First-principles data

gaseous B(allyl)Cl2 | PBE0-D3(BJ) | shortest B-C bond length (center to ligand) 1.562 Å | longest B-C bond length, centre to ligand 3.657 Å | B-L bond length (L bound through Cl) 1.746 Å | IAO atomic charge at the B centre 0.24 e | central-atom B charge from Bader charge analysis 2.02 e
gaseous BMe2(CF3) | PBE0-D3(BJ) | shortest B-C bond length (center to ligand) 1.550 Å | longest B-C bond length, centre to ligand 1.616 Å | IAO atomic charge at the B centre 0.36 e | central-atom B charge from Bader charge analysis 2.01 e
gaseous BMe2(tBu) | PBE0-D3(BJ) | shortest B-C bond length (center to ligand) 1.569 Å | longest B-C bond length, centre to ligand 1.590 Å | IAO atomic charge at the B centre 0.38 e | central-atom B charge from Bader charge analysis 1.98 e
gaseous BMe2(OH2)⁻, singlet, in loosely held pieces, anion of: aquadimethylboron | ωB97X-D3(BJ) | smallest B–C separation 1.606 Å | distance between B and O 3.102 Å